Formula & System & Theory & Remark & Onset of the O K-edge absorption (where the cross-section reaches 0.25 Mb) [eV] & Centroid of the O K-edge absorption (over 528 to 548 eV) [eV] & Peak energy of the O K-edge absorption (1st of 4 peaks) [eV] & Peak energy of the O K-edge absorption (2nd of 4 peaks) [eV] & Peak energy of the O K-edge absorption (3rd of 4 peaks) [eV] & Peak energy of the O K-edge absorption (4th of 4 peaks) [eV] \\
\hline
amorphous InGaZnO4 & O atom (neighbours In at 2.11 Å (which has 5 O), In at 2.12 Å (5 O), In at 2.13 Å (5 O); 2.81 Å from the defect) at an O vacancy (charge 0; the missing O was bonded to 1 In, 1 Ga and 1 Zn; nearest metals Ga at 1.7 Å, Zn at 1.8 Å, In at 2.4 Å, Zn at 3.2 Å and In at 3.4 Å), 1 eV broadening, energy scale calibrated to ZnO's measured peak & r2SCAN with a full core hole & such values missed their lab check; a learned potential made the glass & 531.25 & 538.32 & 532.7 & 535.8 & 539.5 & 544.3 \\